DFT results

According to GGA-PBEsol, tetragonal K₂TeO₄ (potassium tellurate) (space group I4/mmm) has a static permittivity of 13.4.
According to GGA-PBEsol, tetragonal ScBaSiF (space group P4/nmm) (-1.5% biaxial strain in the (100) plane) has an energy relative to the unstrained cell of 2.976 meV/atom and a mean in-plane stress, positive in tension of -1.335 GPa.
At the SevenNet-l3i5 (machine-learned potential) level, tetragonal ScHg₂AgSe₄ (space group I4̄2m) shows a bulk modulus of 40 GPa.
According to PET-MAD-S 1.6 (machine-learned potential), tetragonal Cu₃Ir (space group I4/mmm) has a shear modulus (Hill average) of 67.77 GPa, a Young's modulus (Hill average) of 181.8 GPa, an elastic constant C11 of 238.0 GPa, an elastic constant C12 of 157.1 GPa, an elastic constant C13 of 172.2 GPa and an elastic constant C33 of 235.5 GPa.